Simulation summary

## HfB2 (P6/mmm), Cu at the B position, rich limits from the elemental reference phases or the onset of spontaneous vacancy formation, neglecting secondary compound phases
RPBE on r²SCAN geometries results
remark: not checked against measurements; may not be converged with the cell's size
dissolution energy of Cu from bulk Cu (Hf-rich): 1.00 eV
dissolution energy of Cu from bulk Cu (B-rich): 2.46 eV

## 5-layer stack of MoS2 in AbA CaC AbA BaB AbA stacking, stacking written from the bottom layer up, anion sites capitalized
optB86b-vdW results
remark: not checked against measurements
ΔV (electrostatic potential averaged over atomic sites, layer 2 − layer 1, counted from the bottom): 65.3 mV
ΔV (electrostatic potential averaged over atomic sites, layer 3 − layer 2, counted from the bottom): -58.1 mV
ΔV (electrostatic potential averaged over atomic sites, layer 4 − layer 3, counted from the bottom): -1.6 mV
ΔV (electrostatic potential averaged over atomic sites, layer 5 − layer 4, counted from the bottom): -7.6 mV

## Cu2O(100) with 5.6 bridging OH per nm² (a model of copper's native oxide), reaction O-H* + HfCp2Cl2 → O-Hf(C5H5)2Cl* + HCl (HfCp2Cl2 = dichlorobis(cyclopentadienyl)hafnium), 1.43 nm² cell
rev-vdW-DF2//r²SCAN+rVV10 results
remark: not checked against measurements
reaction energy from the separated reactants to the adsorbed products: -0.42 eV
reaction energy between isolated reactants and isolated products: -0.16 eV
net reaction energy with reactants and products at infinite separation and the surface annealed: -0.34 eV
desorption energy E_des of the gas-phase product: 0.25 eV

## a-SiO2 surface at a coverage of 4.1 Si-CH3 nm⁻², etch step (*O)2Si(CH3)2 + HF(g) + NH3(g) → (*O)2SiF(CH3) + CH4(g) + NH3(g) (HF replacing CH3, with NH3 as the proton's relay), cleavage of the 1.84 Å bond of the Si initially coordinated by O at 1.64 and 1.65 Å and C at 1.84 and 1.85 Å, cell area 1.45 nm²
r²SCAN+rVV10 results
remark: may include the release of crowding strain; one patch of a glass that a learned potential made; one site of one small amorphous model
vacuum-referenced energy of the slab's highest occupied state after reaction and desorption of any volatile product: -7.50 eV
slab LUMO energy vs. vacuum after reaction, with any gas-phase product removed: -1.10 eV
change in perpendicular dipole moment per cell from the starting surface to the end of the step (positive towards the vacuum, any evolved gas removed): 0.03 e Å

## cyclic adsorbate cyclo[C(C)CHCHCHCH] on a Rh(211) slab
optB88-vdW//rev-vdW-DF2 results
remark: the same calculation in rev-vdW-DF2 missed its lab check
formation energy ΔE_f with respect to gaseous CH4 and H2: 5.29 eV

## anatase TiO2:Si (4 Si_Ti per 8 f.u.), one SQS supercell relaxed to zero stress, P2221 symmetry, parent anatase axes, a ≤ b, clamped single-domain response at 0 K
DFT (LDA) results
remark: the same calculation in r2SCAN+rVV10 missed its lab check
secant permittivity along b between ±1 MV/cm: 20.7
change in polarization along b on applying 1 MV/cm: 1.74 μC/cm²
stored energy density at 1 MV/cm along the b axis: 0.87 J/cm³

## TaReSi (Ima2, No. 46), r²SCAN meta-GGA geometry, axes labelled b, a, c from longest to shortest
r²SCAN + SOC results
ρ₀λ product along a (constant mean free path approximation): 40.1 ×10⁻¹⁶ Ω m²
resistivity–mean free path product for transport along b, constant-λ approximation: 41.8 ×10⁻¹⁶ Ω m²
ρλ along the c axis at constant λ: 55.9 ×10⁻¹⁶ Ω m²
ρλ product (constant mean free path, from the direction-averaged conductivity): 44.9 ×10⁻¹⁶ Ω m²

## solid Ru(cod)(acac)2, molecular solid, space group: P21/c, formula units per primitive cell: 4
rev-vdW-DF2 results
remark: this method missed its lab check on differences between like compounds; this functional's sublimation energies depend on the pseudopotentials
magnitude of the static lattice energy (vibrations neglected): 128.7 kJ/mol
approximate solid-to-gas enthalpy change at 298 K (static energy change − 2RT): 123.7 kJ/mol
energy required to separate the crystal into isolated molecules frozen at their crystal geometry: 134.5 kJ/mol
ΔE_intra (crystal conformation → relaxed gas-phase conformation): -5.8 kJ/mol